alpha-Ce | DFT-r2SCAN | bulk resistivity at room temperature 16.0 μΩ-cm [measured: Ce (fcc, Fm-3m): resistivity 75.3 μΩ cm (298 K)]
BaSn (Cmcm) | PBEsol + SOC | bulk resistivity at room temperature 68.0 μΩ-cm
AgCaMg (Pnma) | DFT-r2SCAN | bulk resistivity at room temperature 12.0 μΩ-cm
ErCoSi2 (Cmcm) | DFT-r2SCAN | bulk resistivity at room temperature 22.0 μΩ-cm